Task: estimate the HSE06+SOC result for negative charge carriers (e⁻) in monoclinic ordered SnSe0.5S1.5 (space group Cm).
Answer: thermoelectric power at 900 K and a carrier density of 1e+18 cm⁻³ -685 uV/K, thermoelectric power at 900 K and a carrier density of 1e+19 cm⁻³ -487 uV/K, thermoelectric power at 900 K and a carrier density of 1e+20 cm⁻³ -292 uV/K and thermoelectric power at 900 K and a carrier density of 1e+21 cm⁻³ -118 uV/K